Computed values

| Formula | System | Functional | Remark | Energy change on adsorbing one oxygen atom from gaseous H2O, leaving H2 in the gas phase (negative if energy is released) [eV] |
|---|---|---|---|---|
| O(ads) on the Al-terminated (110) face of Al3Ta | 1.4 O atoms/nm², most stable site | BEEF-vdW on rescaled rev-vdW-DF2 geometries | the same calculation in rev-vdW-DF2 missed its lab check on pure metals | -1.53 |